Computed values

Compound & Case & Method & Remark & Site-averaged electrostatic potential difference φ_2 − φ_1 (layers indexed bottom to top) [mV] & Number of electrons transferred per unit area from layer 1 to layer 2 above it [×10¹² cm⁻²] & Site-averaged electrostatic potential difference φ_3 − φ_2 (layers indexed bottom to top) [mV] & Number of electrons transferred per unit area from layer 2 to layer 3 above it [×10¹² cm⁻²] & Site-averaged electrostatic potential difference φ_4 − φ_3 (layers indexed bottom to top) [mV] & Number of electrons transferred per unit area from layer 3 to layer 4 above it [×10¹² cm⁻²] \\
\hline
5-layer stack of H-MoTe2 in AbA BcB AbA CaC AbA stacking & sites lettered from the bottom, anions in capitals & r2SCAN+rVV10 & not checked against measurements & -41.7 & 1.43 & 50.4 & -1.57 & 50.9 & -1.59 \\